With rVV10, we obtain for MnBa2O2Cl2 [I4/mmm] (lattice parameters set to Sr2MnO2Cl2 values) a density of states N(E) averaged over approximately EF ± 0.2 eV of 0.323 states/eV per atom, a spin polarisation near the Fermi level of -68.97 % and a maximum local spin moment of 3.507 μB.
With HISS+SOC, we obtain for MoTa2ZrB4 [Pmm2] a density of states N(E) averaged over approximately EF ± 0.2 eV of 0.164 states/eV per atom.
Calculations on Al3AgSc4 [I4/mmm] with LDA (VWN) yield a density of states N(E) averaged over approximately EF ± 0.2 eV of 0.709 states/eV per atom.
Calculations on BaPtNiAs2 [I-4m2] with r2SCAN+rVV10 yield a density of states N(E) averaged over approximately EF ± 0.2 eV of 0.748 states/eV per atom.
Calculations on Sn2Au2CuAg3 [Amm2] with rev-vdW-DF2 yield a density of states N(E) averaged over approximately EF ± 0.2 eV of 0.275 states/eV per atom.
Calculations on CoLa2Si [R3m] with HSE06 yield a density of states N(E) averaged over approximately EF ± 0.2 eV of 0.486 states/eV per atom and a mean Fermi speed of 3.435 10⁵ m/s.
With r2SCAN+D3(BJ)-ATM+SOC, we obtain for HfWSi2 [Imm2] a density of states N(E) averaged over approximately EF ± 0.2 eV of 0.348 states/eV per atom and a mean Fermi speed of 5.180 10⁵ m/s.
Calculations on Co2FeSb [I4/mmm] with GGA-PBEsol yield a density of states N(E) averaged over approximately EF ± 0.2 eV of 1.010 states/eV per atom, a mean Fermi speed of 2.629 10⁵ m/s, a spin polarisation near the Fermi level of -48.17 % and a maximum local spin moment of 2.712 μB.